Simulation summary

1. ZrFe3B2 (space group No. 191): r2SCAN meta-GGA density of states N(E) averaged over approximately E_F ± 0.4 eV 0.565 states/eV per atom, spin polarization near E_F -37.18 %, largest local magnetic moment (spin contribution) 1.736 μB